Simulation summary

When InF3 (Fd-3m) is calculated with PBE, the density is 3.20 g/cm³, the energy above competing phases is 9 meV/atom and the cohesive energy is 3.93 eV/atom. In experiments on InF3 (R-3c), the cohesive energy is 4.31 eV per atom (heats of formation). In experiments on InF3 (hexagonal, R-3c), the density is 4.39 g/cm³ (298 K).

We ran r2SCAN on RhZrSb (F-43m, no. 216) and found that its shear modulus is 69 GPa and its Young's modulus is 180 GPa.

We ran r2SCAN on CoFeB (P6222, no. 180) and found that its largest atomic moment is 2.38 μB, its magnetisation is 1.62 T, its size of the spin polarisation at Fermi level is 49 % and its lead of parallel spins over the best other order is 121 meV per magnetic atom.

When PtTaSi (P-62m, no. 189) is calculated with PBE, the volume is 15.4 Å³ per atom.

When Co3Re2TiP3 (Amm2, no. 38) is calculated with r2SCAN, the volume is 11.8 Å³ per atom.

We ran PBE+D3 on S4O5F8 (P1, no. 1) and found that its net magnetic moment is 0.00 μB per atom.

We ran r2SCAN on Mg2SiSe4 (Pna21, no. 33) and found that its net magnetic moment is 0.00 μB per atom.

We ran r2SCAN on Pt3Sc2Sr (P6/mmm, no. 191) and found that its volume is 21.0 Å³ per atom.